First-principles data

LuCu4 [I4/m, No. 87] | r²SCAN | elastic constant C33 111.7 GPa | elastic constant C44 46.68 GPa | Poisson's ratio (Hill average) 0.374 | longitudinal speed of sound in a polycrystal 3.906 km/s | transverse speed of sound in a polycrystal 1.749 km/s | elastic Debye temperature 242.6 K
Mg2Ir3Ga [R-3m, No. 166] | PBEsol | elastic constant C33 280.2 GPa | elastic constant C44 57.43 GPa | Poisson's ratio (Hill average) 0.354 | longitudinal speed of sound in a polycrystal 4.598 km/s | transverse speed of sound in a polycrystal 2.187 km/s | elastic Debye temperature 290.8 K
CaCo2Sn2 [I4/mmm, No. 139] | r²SCAN | elastic constant C33 137.3 GPa | elastic constant C44 37.19 GPa | Poisson's ratio (Hill average) 0.297 | longitudinal speed of sound in a polycrystal 4.586 km/s | transverse speed of sound in a polycrystal 2.465 km/s | elastic Debye temperature 303.3 K
Au4Ga3Bi3 [P3m1] | PBEsol | elastic constant C33 96.53 GPa | elastic constant C44 10.38 GPa | Poisson's ratio (Hill average) 0.426 | longitudinal speed of sound in a polycrystal 2.870 km/s | transverse speed of sound in a polycrystal 1.033 km/s | elastic Debye temperature 122.9 K
Hf3PdNi2 [P4/mmm] | HSE06 | elastic constant C33 253.4 GPa | elastic constant C44 41.69 GPa | Poisson's ratio (Hill average) 0.355 | longitudinal speed of sound in a polycrystal 4.223 km/s | transverse speed of sound in a polycrystal 2.003 km/s | elastic Debye temperature 262.4 K
TiCu2Al [P4/mmm, No. 123] | HSE06 | elastic constant C33 177.5 GPa | elastic constant C44 105.4 GPa | largest spin moment on one atom 0.860 μB | Poisson's ratio (Hill average) 0.241 | longitudinal speed of sound in a polycrystal 6.155 km/s | transverse speed of sound in a polycrystal 3.594 km/s
OsO4 [I-42m, No. 121] | r2SCAN+D3(BJ) | elastic constant C33 25.90 GPa | elastic constant C44 13.41 GPa | Poisson's ratio (Hill average) 0.206
EuNiGa6 [P4/mmm, No. 123] | PBEsol | elastic constant C33 144.4 GPa | elastic constant C44 41.16 GPa | largest spin moment on one atom 6.748 μB | Poisson's ratio (Hill average) 0.282 | longitudinal speed of sound in a polycrystal 4.306 km/s | transverse speed of sound in a polycrystal 2.374 km/s
Ca5Bi2OSe [P4/mmm, No. 123] | PBEsol | elastic constant C33 96.49 GPa | elastic constant C44 25.69 GPa | Poisson's ratio (Hill average) 0.232 | longitudinal speed of sound in a polycrystal 4.270 km/s | transverse speed of sound in a polycrystal 2.521 km/s | elastic Debye temperature 279.9 K
VRh7 [P-6m2, No. 187] | PBEsol | elastic constant C33 538.5 GPa | elastic constant C44 96.80 GPa | Poisson's ratio (Hill average) 0.305 | longitudinal speed of sound in a polycrystal 6.236 km/s | transverse speed of sound in a polycrystal 3.305 km/s | elastic Debye temperature 463.1 K
BaAl2Sn2O8 [P-3] | r²SCAN | elastic constant C33 104.8 GPa | elastic constant C44 19.63 GPa | Poisson's ratio (Hill average) 0.358 | longitudinal speed of sound in a polycrystal 5.162 km/s | transverse speed of sound in a polycrystal 2.427 km/s | elastic Debye temperature 314.1 K
Co2AgSb4 [R-3m, No. 166] | PBEsol | elastic constant C33 147.7 GPa | elastic constant C44 41.91 GPa | Poisson's ratio (Hill average) 0.354 | longitudinal speed of sound in a polycrystal 4.168 km/s | transverse speed of sound in a polycrystal 1.983 km/s | elastic Debye temperature 246.3 K